Q: What does r²SCAN give for NaPt2 in Fd-3m (in the NaAg2 lattice) (remark: without LO-TO splitting)?
A: The ω_max(Γ) is 156 cm-1.

Q: What does PBEsol give for Ge6N11Y3 in P4bm (biaxial ε∥ = +1.5%, (001) plane)?
A: The εzz (z normal to the (001) plane) is -0.260 %.

Task: estimate the PBEsol result for beta-CrO4P (biaxial ε∥ = -1.5%, (001) plane) (remark: not the ground state).
Answer: CBM effective mass 1.25 m_e

Task: estimate the AM05 result for defect chalcopyrite Ga2S4Zn in I-4 (+2% biaxial strain in (001), no Poisson relaxation).
Answer: CBM effective mass 0.22 m_e